Calculated properties

Calculations on Sb substituting for Sn in SnSi3C2Ge2 [P3m1] (1 in 4) with PBEsol yield a substitution energy E_sub of 1.39 eV.
With PET-MAD-S 1.6 (machine-learned potential), we obtain for an As_Ge center (site 2 of 2) in Si₄CGe₃ [Amm2] (substitution level 1/12) a substitution energy E_sub of -0.15 eV.